Simulation summary

We ran LDA on a neutral Ge-on-Sn antisite (Ge_Sn) (next to 3 Ge and 1 Sn) in ordered Sn0.25Si0.25Ge0.5 (Pm, #6) (32 atoms per supercell, pure elements as reference) (remark: doubtful: it includes the strain energy of another functional's geometry) and found that its formation energy is 0.08 eV.
When the (110) surface of RuCuGa2 (P4/mmm) (8.8 Å film) is calculated with r²SCAN, the density of states within about 0.2 eV of the Fermi energy is 0.446 states/eV per atom.
We ran rVV10 on a nanosheet of ZrSn3S7Se (Pm, #6) (1-layer) and found that its formation energy from the elements is -0.64 eV/atom.
We ran HSE on ordered In0.5Ga0.5AlBAs3 (Pm, #6) and found that its average distance d_avg from In to the 4 nearest atoms is 2.544 Å and its average distance d_avg from Ga to the 4 nearest atoms is 2.410 Å.
When As at the S position (As_S) in NaIrS2 (R-3m, #166) (site fraction 1/26) is calculated with r2SCANh, the M_tot per cell is 1 Bohr magnetons and the maximum atom-resolved spin moment is 0.190 Bohr magnetons.
When a neutral missing S atom (v_S) (6-fold site) in Mn2Ga2S5 (P-3m1, #164) (36 atoms per supercell, pure elements as reference) is calculated with rVV10 (remark: not the ground state), the formation energy is 2.95 eV.
We ran GGA-PBEsol on RhPt5 (100) (Cmmm, #65) (7.8 Å slab) and found that its surface formation energy is 2.30 J m⁻².
When Zr3CuAl3Ge2 (P-62m, #189) is calculated with r²SCAN, the lattice parameter along the a axis is 6.803 Å and the cell length c is 3.825 Å.
When Pb at the Zn position (Pb_Zn) in Cu2ZnSiS4 (copper zinc silicon sulfide) (Pmn21, #31) (site fraction 1/4) is calculated with r²SCAN, the substitutional energy is 1.42 eV.
When Os at the Fe position (Os_Fe) (site 3 of 6) in ordered Fe3Ga0.2Al0.8 (P4/mmm, #123) (dopant: Os, 3.33%) is calculated with BEEF-vdW, the density of states within about 0.4 eV of the Fermi energy is 0.642 states/eV per atom, the spin polarization near EF is -38.44 %, the M_tot per cell is 68.55 Bohr magnetons and the maximum atom-resolved spin moment is 2.495 Bohr magnetons.
We ran HSE06+D3(BJ) on Li substituting for Nb in 1T-NbS2 (P-3m1) (1 in 9) and found that its substitutional energy is 1.65 eV.
We ran PBEsol+DMFT on HfNbO4 (P-421m, #113) and found that its maximum long-time d-shell magnetic moment in the paramagnetic phase is 0.661 Bohr magnetons and its max. instantaneous d moment is 1.488 Bohr magnetons.